First-principles data

Formula, Space group, Case, Theory, Result
Rb2MgNp2S6, C2/m, -, r2SCAN+rVV10, largest on-site spin moment (sphere-integrated) 2.93 μ_B
Ag3Bi3AlS8, R-3m, -, DFT-r2SCAN, NN Al–S separation 2.48 Å; NN Ag–S separation 2.72 Å; NN Bi–S separation 2.79 Å
Ca₂Cu₃O₅, "Cmmm, #65", -, DFT-r2SCAN, electric field gradient V_zz at Ca -1.00 ×10²¹ V/m²; (V_xx − V_yy)/V_zz at the Ca site 0.32; magnitude of e²qQ/h at the Ca site 0.990 MHz; max. NQR freq. (Ca) 0.210 MHz
Pd₄PtSn₁₀, "R3̄m, #166", -, DFT-r2SCAN, enthalpy of formation -0.36 eV atom⁻¹
SrHf(PO₄)₂, "P3̄, #147", -, r2SCAN shifted to the HSE06 gap, photon energy at which the direct absorption coefficient reaches 1 μm⁻¹ 6.50 eV; calculated E_onset − E_g 0.12 eV; photon energy at which the direct absorption coefficient reaches 10 μm⁻¹ 6.90 eV; direct absorption coefficient at 589 nm 0.00 per μm; ideal solar cell efficiency for a 0.5 μm thick absorber with direct absorption only 0.0 %
C3H7N2O4PS, P21/c, -, DFT-r2SCAN, non-SOC r2SCAN band gap 3.92 eV
ScIrSi, "P6̄2m, #189", 193Ir Mössbauer parameters, DFT-r2SCAN, chemical isomer shift of Ir relative to iridium metal 0.30 mm/s
Cs₃(SeO₄)₂, "C2, #5", -, DFT-r2SCAN, hull distance 72 meV/atom; cohesive energy 3.58 eV atom⁻¹; density ρ 4.19 g/cm^3